crystal & theory & remark & electronic energy of reaction [eV] & reaction free energy ΔG(T = 200 °C, p$_{i}$ = 1 bar for each gas) [eV] & reaction free energy ΔG(T = 300 °C, p$_{i}$ = 1 bar for each gas) [eV] & reaction free energy ΔG(T = 400 °C, p$_{i}$ = 1 bar for each gas) [eV] \\
\hline
reaction Mo((CH3)3CN)2Cl2(g) + 2/3 BH3(g) → Mo(s) + 2 CH3C(CH2)CH3(g) + 2/3 BCl3(g) + 2 H2(g) + N2(g) & r2SCAN+rVV10//rev-vdW-DF2 & this method missed its lab check, putting depositions too far uphill & 1.56 & -1.61 & -2.17 & -2.73 \\